P on Si's site with added H near the interface of SiO2 on Si(001), 7.8 Å into the Si from interface 1 by HISS (remark: one site in one model; shallow levels aren't counted; the passivant doesn't stay bonded at the defect) → stable charge with the Fermi level at the VBM of Si 2 e, stable charge with the Fermi level at the CBM of Si 0.00 e